1. OH-terminated amorphous Al2O3 (7.2 OH nm⁻²), F atom (bonded to Al of the surface; accepting an H bond from O; one of 2 alike) of reacted ClF3 (split into ClFO (with O from the slab, with no bond to the surface) and 2 × F (on Al)), coverage 0.90 per nm²: r2SCAN+rVV10 (remark: one small patch, and a learned potential made the glass; the surface is metastable, as it has a lower form; other products may be lower) bond length F-Al (to the surface) 1.87 Å, hydrogen-bond length from H to its acceptor (accepted from O) 2.11 Å, height above the adsorbate-free surface's top heavy atom -1.7 Å